Computed values

GFN1-xTB (tight binding) predicts that cubic BAs [F-43m] (+1% biaxial strain in the (110) plane) has a strain-induced change in total energy of 3.064 meV atom⁻¹ and a direction-averaged in-plane stress σ_ip (positive for tension) of 3.688 GPa.
mBEEF gives Mg3BN3 [P63/mmc] (+1.5% uniaxial strain along [1-100]) a strain-induced change in total energy of 0.983 meV atom⁻¹ and a uniaxial tensile stress (negative in compression) of 1.911 GPa.
DFT (PBEsol) gives Al1 P1 Si1 [R3m] (+2.25% biaxial strain in the (11-20) plane, other dimensions held) a strain-induced change in total energy of 13.15 meV atom⁻¹ and a direction-averaged in-plane stress σ_ip (positive for tension) of 4.406 GPa.
GFN1-xTB (tight binding) predicts that Si5 Sn1 [Imm2] (-3% uniaxial strain along [001]) has a strain-induced change in total energy of 5.029 meV atom⁻¹ and a uniaxial tensile stress (negative in compression) of -2.234 GPa.
PET-OMAD-S (machine-learned potential) gives Ta2Co [I4/mcm] (-1% biaxial strain in the (110) plane) a strain-induced change in total energy of 2.244 meV atom⁻¹ and a direction-averaged in-plane stress σ_ip (positive for tension) of -2.368 GPa.
DFT (PBEsol) predicts that pyroxene-type BiGaO3 (+2.4% uniaxial strain along [001], other dimensions held) has a strain-induced change in total energy of 2.430 meV atom⁻¹ and a uniaxial tensile stress (negative in compression) of 2.298 GPa.
Tersoff (force field) predicts that C1 Si5 [P3m1] (+1.6% biaxial strain in the (0001) plane) has a strain-induced change in total energy of 6.005 meV atom⁻¹ and a direction-averaged in-plane stress σ_ip (positive for tension) of 3.600 GPa.
DFT (r2SCAN) gives zinc blende AlP (-1.5% biaxial strain in the (111) plane) a strain-induced change in total energy of 5.974 meV atom⁻¹ and a direction-averaged in-plane stress σ_ip (positive for tension) of -3.164 GPa.